Formula, Symmetry, Case, Theory, Remark, Highest-frequency Γ mode without LO–TO splitting [cm-1]
BaSrTi2O6, Fm-3m, -, rigid-ion Morse (force field), without LO-TO splitting, 812
IrO4Rh, Cmmm, pressurized to 8 GPa, DFT (PBEsol), without LO-TO splitting, 790